DFT results

* InGaZnO₄ (amorphous, low density, 5.53 g/cm³), O atom (neighbours In at 2.01 Å (which has 5 O), In at 2.08 Å (5 O), In at 2.59 Å (6 O)), melt-quench model no. 4, without defects, 1 eV smearing, energy calibration from the experimental ZnO peak position: LAK with a full core hole on r2SCAN geometries (remark: such values missed their lab check; a learned potential made the glass) O K-edge absorption threshold (taken at a cross-section of 0.25 Mb) 530.29 eV, O K-edge XAS centroid (528–548 eV) 538.13 eV, position of the 1st of 5 absorption peaks at the O K edge 532.0 eV, energy of the 2nd of 5 peaks in the O K-edge XANES 534.9 eV, energy of the 3rd of 5 peaks in the O K-edge XAS spectrum 539.1 eV, O K-edge XAS peak position (4th of 5 peaks) 542.1 eV